Simulation summary

Si2GeN4 [Imma] by DFT (PBEsol) → calculated bandgap 1.83 eV
HfZrTi2N4 [I-4m2] by DFT (PBE) → D(E) averaged from about 0.4 eV below to about 0.4 eV above EF 0.417 states/eV per atom
β-silicon nitride by vdW-DF → calculated Eg^dir 4.604 eV; vs expt.: Si3N4 (γ, spinel, Fd-3m): band gap = 5.05 eV
4H(b)-tantalum diselenide by DFT-LDA (remark: doubtful: it includes the strain energy of another functional's geometry) → formation enthalpy -0.81 eV atom⁻¹
Al2AsSb(11-20) surface [R3m], thickness t = 10.5 Å by DFT (PBEsol) → surface energy 0.65 J m-2
ZrHfO4 [P2/c] by DFT (PBEsol) → a 5.639 Å, b lattice parameter 5.639 Å, unit cell dimension c 5.983 Å, ρ 6.602 g/cm3, mean distance to the closest neighbouring atom 2.052 Å, conventional unit-cell parameter β 118.1 °
t-hafnium oxide(1 0 0) surface, thickness t = 3.6 Å by HSE06@PBE → E_vac − E_CBM 1.62 eV; vs expt.: HfO2 (phase not stated): electron affinity = 2.5 eV
ilmenite magnesium metastannate(0001) surface, thickness t = 9.4 Å by DFT (PBE) (remark: doubtful: it includes the strain energy of another functional's geometry) → surface energy 0.88 J m-2